Computed values

Compound, Case, Method, Remark, Maximum change in C–N bond length upon adsorption [angstrom]
Ta(NMe2)5 adsorbed on bare W(110), "coverage 0.88 per nm², intact", r2SCAN+rVV10, "partly dissociated, with a bond stretched by over 18%; at best metastable, as a reacted form is lower in r2SCAN+rVV10", -0.026